CdZn5Te6 in P3m1 was studied in hybrid DFT (HSE06), where its computed minimum direct band gap equals 1.906 eV.